A Ga atom (with a share of the trapped electrons; neighbours O at 1.88, 1.88 and 1.97 Å; nearest metal Zn at 2.51 Å; 1.41 Å from the defect) at an O vacancy (charge 0; the missing O was bonded to 2 Ga and 1 Zn; nearest metals Ga at 1.4 Å, Zn at 1.4 Å, Ga at 2.1 Å, Zn at 3.5 Å and Zn at 3.6 Å) in amorphous InGaZnO4 cooled from the melt at 3 K/ps was studied in r2SCAN ΔSCF (remark: not checked against measurements; a learned potential made the glass), where its Ga 2p chemical shift in binding energy, referenced to the average of all Ga sites in the defect-free film equals -0.91 eV.